{"formula": "MnTcO3", "sg": "R3c", "xc": "HSE06", "ΔE_f [eV atom⁻¹]": -1.7}
{"formula": "monoclinic Sr₂ZnSiS₅", "sg": "P2₁/c", "xc": "r²SCAN", "ΔE_f [eV atom⁻¹]": -1.5}
{"formula": "orthorhombic SnMoN", "sg": "Pmc2₁", "xc": "r2SCAN+rVV10", "density ρ [g cm⁻³]": 8.20, "decomposition energy (negative if stable) [meV atom⁻¹]": 100, "atomization energy per atom [eV atom⁻¹]": 5.06, "N(E_F) [per eV per atom]": 0.41}
{"formula": "orthorhombic FeVF₇", "sg": "Imma", "xc": "r2SCAN+U", "largest atom-resolved magnetic moment [μ_B]": 4.09, "J_s [T]": 0.00, "magnetic energy difference ΔE = E_other − E_FM (lowest-energy other order) [meV per magnetic atom]": -31.4}